[r2SCAN] rhombohedral Ca4Zn2Ga (R-3m): ΔE_f = -0.24 eV per atom
[r2SCAN] ScZn2Al (Cmcm): ΔE_f = -0.36 eV per atom
[r²SCAN+rVV10] trigonal SrPa2Se6 (P-31m): ΔE_f = -1.67 eV per atom
[r2SCAN] monoclinic Sc6BiP2Se3 (C2/m): ΔE_f = -1.64 eV per atom
[r2SCAN] triclinic Li6AsS5At (P1): ΔE_f = -1.12 eV per atom
[r2SCAN] orthorhombic HfZr2Ni4Ge4 (Immm): ΔE_f = -0.72 eV per atom
[r2SCAN] orthorhombic Sc2HfCo (Pnma): ΔE_f = -0.11 eV per atom
[r2SCAN] TiNiZn2 (F-43m): ΔE_f = -0.31 eV per atom
[r²SCAN+U+rVV10] monoclinic C5H6MnN2O6 (P21/c): ΔE_f = -0.84 eV per atom
[r2SCAN] orthorhombic LaAu3Al2 (Cmmm): ΔE_f = -0.71 eV per atom
[r2SCAN] tetragonal Y5Zn4In (P4/mmm): ΔE_f = -0.44 eV per atom
[r2SCAN] filled skutterudite Co4InSb12: ΔE_f = -0.09 eV per atom
[r²SCAN+rVV10] Ra2HOAt (C2/m): ΔE_f = -1.81 eV per atom
[r2SCAN] orthorhombic Sc2PtS (Cmcm): ΔE_f = -1.69 eV per atom
[r2SCAN] tetragonal Hf4Co (I4/m): ΔE_f = -0.09 eV per atom
[r2SCAN] hexagonal V4Al23 (P63/mmc): ΔE_f = -0.18 eV per atom